{"formula": "CoAg6", "sg": "R-3m, rhombohedral", "xc": "MACE-MPA-0 (machine-learned potential)", "cell volume per atom [Å³/atom]": 17}
{"formula": "Ag8CuSb3", "sg": "P3m1, trigonal", "xc": "r²SCAN+SOC", "cell volume per atom [Å³/atom]": 20}
{"formula": "Zr3Au2In", "sg": "P4/mmm, tetragonal", "case": "uniaxial [001] strain of +2%", "xc": "r²SCAN-L", "cell volume per atom [Å³/atom]": 21}
{"formula": "Be2Ag4SiGeS8", "sg": "Amm2", "xc": "DFT (PBEsol)", "cell volume per atom [Å³/atom]": 19}